r²SCAN gives scandium impurity at the (10-12)[1-210] symmetric tilt boundary in hexagonal close-packed ruthenium (1 solute atom per 0.69 nm²) (remark: not checked against measurements) a segregation energy to the free surface, referenced to a substitutional solute in bulk Ru, without solute migration to another surface site after cleavage (negative favours segregation) of -1.17 eV.